DFT results

bare, unpassivated (001) surface of the C54 polymorph of TiSi2, surface Ti atom (bonded to 8 Si, and to N of the adsorbate; 0.1 Å below the adsorbate-free surface's top heavy atom) beside adsorbed atomic N, surface coverage 0.64 nm⁻² | r2SCAN ΔSCF on r2SCAN+rVV10 geometries (remark: its lab check passed, but had no case like this; the thin slab distorts; the surface is metastable, as it has a lower form; its calibration, in a metal, may not carry over) | Ti 2p3/2 BE (vs. EF, one-point calibration to experiment): 453.87 eV